Calculations on InGaS3 [Cc] with PBEsol yield a formation energy of -0.6 eV per atom.